{"compound": "ordered BeGe0.5Si0.5N2", "space_group": "I-4", "method": "r²SCAN", "vertical energy gap from the conduction band edge to the next band up [eV]": 0.00, "minimum energy spacing between the highest and second-highest valence bands near the band edge [eV]": 0.00, "hole effective mass in the lightest direction [m₀]": 0.87, "maximum eigenvalue of the hole effective-mass tensor [m₀]": 1.09, "energy separation between the VBM and the opposite-spin valence band edge [eV]": 0.00, "separation ΔE between the top valence band and the next lower band at the hole band edge [eV]": 0.00}
{"compound": "TiBi12O20", "space_group": "I23", "method": "r²SCAN", "vertical energy gap from the conduction band edge to the next band up [eV]": 0.00, "minimum energy spacing between the highest and second-highest valence bands near the band edge [eV]": 0.00, "hole effective mass in the lightest direction [m₀]": 1.37, "maximum eigenvalue of the hole effective-mass tensor [m₀]": 1.37, "energy separation between the VBM and the opposite-spin valence band edge [eV]": 0.00, "separation ΔE between the top valence band and the next lower band at the hole band edge [eV]": 0.00}
{"compound": "SrY2Se4", "space_group": "Pnma", "method": "r²SCAN+rVV10", "vertical energy gap from the conduction band edge to the next band up [eV]": 0.52, "minimum energy spacing between the highest and second-highest valence bands near the band edge [eV]": 0.05, "hole effective mass in the lightest direction [m₀]": 0.35, "maximum eigenvalue of the hole effective-mass tensor [m₀]": 2.09, "energy separation between the VBM and the opposite-spin valence band edge [eV]": 0.00, "separation ΔE between the top valence band and the next lower band at the hole band edge [eV]": 0.25}
{"compound": "ReBaN3", "space_group": "C2/c", "method": "r²SCAN", "vertical energy gap from the conduction band edge to the next band up [eV]": 0.23, "minimum energy spacing between the highest and second-highest valence bands near the band edge [eV]": 0.00, "hole effective mass in the lightest direction [m₀]": 3.91, "maximum eigenvalue of the hole effective-mass tensor [m₀]": 10.76, "energy separation between the VBM and the opposite-spin valence band edge [eV]": 0.00, "separation ΔE between the top valence band and the next lower band at the hole band edge [eV]": 0.08}
{"compound": "ZnPo", "space_group": "F-43m", "method": "r²SCAN", "vertical energy gap from the conduction band edge to the next band up [eV]": 4.49, "minimum energy spacing between the highest and second-highest valence bands near the band edge [eV]": 0.00, "hole effective mass in the lightest direction [m₀]": 0.46, "maximum eigenvalue of the hole effective-mass tensor [m₀]": 0.46, "energy separation between the VBM and the opposite-spin valence band edge [eV]": 0.00, "separation ΔE between the top valence band and the next lower band at the hole band edge [eV]": 0.00}
{"compound": "Mg2Ca2As2O", "space_group": "C2/m", "method": "r²SCAN", "vertical energy gap from the conduction band edge to the next band up [eV]": 1.09, "minimum energy spacing between the highest and second-highest valence bands near the band edge [eV]": 0.43, "hole effective mass in the lightest direction [m₀]": 0.20, "maximum eigenvalue of the hole effective-mass tensor [m₀]": 2.28, "energy separation between the VBM and the opposite-spin valence band edge [eV]": 0.00, "separation ΔE between the top valence band and the next lower band at the hole band edge [eV]": 0.68}
{"compound": "WAs14O24", "space_group": "P1", "method": "a calculation of effective masses (r²SCAN on HSE06's structure, without spin-orbit coupling)", "vertical energy gap from the conduction band edge to the next band up [eV]": 0.37, "minimum energy spacing between the highest and second-highest valence bands near the band edge [eV]": 0.01, "energy separation between the VBM and the opposite-spin valence band edge [eV]": 0.00, "separation ΔE between the top valence band and the next lower band at the hole band edge [eV]": 0.04}
{"compound": "TcSrN3", "space_group": "C2/c", "method": "r²SCAN", "vertical energy gap from the conduction band edge to the next band up [eV]": 0.20, "minimum energy spacing between the highest and second-highest valence bands near the band edge [eV]": 0.04, "hole effective mass in the lightest direction [m₀]": 3.31, "maximum eigenvalue of the hole effective-mass tensor [m₀]": 5.94, "energy separation between the VBM and the opposite-spin valence band edge [eV]": 0.00, "separation ΔE between the top valence band and the next lower band at the hole band edge [eV]": 0.20}
{"compound": "Li2ZnSiTe4", "space_group": "I-4", "method": "r²SCAN+rVV10", "vertical energy gap from the conduction band edge to the next band up [eV]": 0.97, "minimum energy spacing between the highest and second-highest valence bands near the band edge [eV]": 0.12, "hole effective mass in the lightest direction [m₀]": 0.49, "maximum eigenvalue of the hole effective-mass tensor [m₀]": 0.70, "energy separation between the VBM and the opposite-spin valence band edge [eV]": 0.00, "separation ΔE between the top valence band and the next lower band at the hole band edge [eV]": 0.19}
{"compound": "ordered In0.75Al1.25O3", "space_group": "Ia-3d", "method": "r²SCAN", "vertical energy gap from the conduction band edge to the next band up [eV]": 2.04, "minimum energy spacing between the highest and second-highest valence bands near the band edge [eV]": 0.00, "hole effective mass in the lightest direction [m₀]": 14.11, "maximum eigenvalue of the hole effective-mass tensor [m₀]": 14.11, "energy separation between the VBM and the opposite-spin valence band edge [eV]": 0.00, "separation ΔE between the top valence band and the next lower band at the hole band edge [eV]": 0.05}
{"compound": "Sn2Ti3O10", "space_group": "Cmm2", "method": "r²SCAN+rVV10", "vertical energy gap from the conduction band edge to the next band up [eV]": 0.48, "minimum energy spacing between the highest and second-highest valence bands near the band edge [eV]": 0.03, "hole effective mass in the lightest direction [m₀]": 1.60, "maximum eigenvalue of the hole effective-mass tensor [m₀]": 3.33, "energy separation between the VBM and the opposite-spin valence band edge [eV]": 0.00, "separation ΔE between the top valence band and the next lower band at the hole band edge [eV]": 0.23}
{"compound": "lakargiite (ZrCaO3)", "method": "r²SCAN", "vertical energy gap from the conduction band edge to the next band up [eV]": 0.16, "minimum energy spacing between the highest and second-highest valence bands near the band edge [eV]": 0.00, "hole effective mass in the lightest direction [m₀]": 1.35, "maximum eigenvalue of the hole effective-mass tensor [m₀]": 6.10, "energy separation between the VBM and the opposite-spin valence band edge [eV]": 0.00, "separation ΔE between the top valence band and the next lower band at the hole band edge [eV]": 0.07}